Calculated properties

an adlayer of CO on Al/Cu-terminated θ-CuAl2(101), 1.41 nm² cell by r²SCAN+rVV10//rev-vdW-DF2 (remark: not checked against measurements; the surface itself rearranges; at best metastable in rev-vdW-DF2; a forced packing, past saturation) => average E_ads at 17.1 adsorbates/nm², negative for exothermic adsorption -0.48 eV
adlayer of CH3 on aluminum-terminated ZrAl3(110) with the D0₂₃ structure, supercell area of 1.47 nm² by optB88-vdW//rev-vdW-DF2 (remark: not checked against measurements; the surface itself rearranges; at best metastable in rev-vdW-DF2; may be far too high, as forms that rebuild the surface were set aside) => average E_ads at 12.2 adsorbates/nm², negative for exothermic adsorption -1.55 eV
RuAl(110) slab with Al/Ru termination and a NH3 adsorbate layer, supercell area of 1.01 nm² by r²SCAN+rVV10//rev-vdW-DF2 (remark: not checked against measurements; the slab's lower magnetic state isn't used) => average E_ads at 7.9 adsorbates/nm², negative for exothermic adsorption -0.62 eV
surface-bound CH3 on the (100) facet of iridium, supercell area of 1.19 nm² by optB88-vdW//rev-vdW-DF2 (remark: at best metastable in rev-vdW-DF2; a forced packing, past saturation) => average E_ads at 13.4 adsorbates/nm², negative for exothermic adsorption -1.19 eV